Computed values

Task: estimate the MACE-MPA-0 (machine-learned potential) result for Zn3Ga3Si2TaO14 (No. 150).
Answer: volume per atom 11.6 Å³ per atom